TaAsO5, slab model of the (100) surface, about 10 Å thick, orientation given in the ordered crystal's axes, with sulfur in place of the outermost oxygen by GGA-PBEsol (remark: doubtful) => EA 4.88 eV
La6NO5 (C2/m) by r²SCAN => E_f -2.84 eV atom⁻¹
CdHgTe2 (P3121), In_Hg, 1/9 substitution by GGA-PBEsol => ΔE_sub 0.11 eV
Hf2CBi (P63/mmc) by GGA-PBEsol => incompressibility 140 GPa
PdNiAu2Sn4 (P2/m) by BEEF-vdW => density of states N(E) averaged over approximately EF ± 0.4 eV 0.416 states/eV per atom
RaAs2O6 (P-31m), (10-11) surface plane, film thickness 13.9 Å by HSE => surface energy σ 0.46 J m-2
Rb4KF5 (I4/m) by r²SCAN => E_f -2.88 eV atom⁻¹
CoNi5Cu4 (P4/mmm), Zn_Cu (site 2 of 2), with 12.5% zinc by r²SCAN => density of states N(E) averaged over approximately EF ± 0.4 eV 0.974 states/eV per atom, spin polarization near the Fermi level -43.66 %, net μ_spin per cell 7.789 μ_B, largest on-site spin moment 2.049 μ_B